DFT results

tin selenide (SnSe5) in C2/m, substitutional Si on the Sn site, 1 in 6 | LDA (remark: doubtful: it includes the strain energy of another functional's geometry) | ΔE_sub: -0.01 eV
Mg2Cu3Zn intermetallic in P63/mmc, substitutional Li on the Zn site, 1 in 6 | PET-OMat-S (machine-learned potential) | ΔE_sub: 0.35 eV